DFT results

IrRh2Ga3 [P4/mmm] was studied in DFT (r2SCAN), where its lattice parameter a equals 3.009 angstrom, its lattice parameter c equals 9.043 angstrom, its theoretical density equals 12.32 g/cm3, its mean nearest-neighbor separation equals 2.602 angstrom and its average distance from Ga to its 8 nearest neighbors equals 2.607 angstrom.

Within SevenNet-0 (machine-learned potential), CaMgPN3 [Cm] (1 + 1 superlattice) is found to have a bulk elastic modulus of 130 GPa.